## orthorhombic In3CuP2Te2 (#42), (100) face
r2SCAN results
specific surface energy: 0.46 J/m^2

## YPt2Sn (P63/mmc), (20-23) surface
r2SCAN+rVV10 results
specific surface energy: 1.63 J/m^2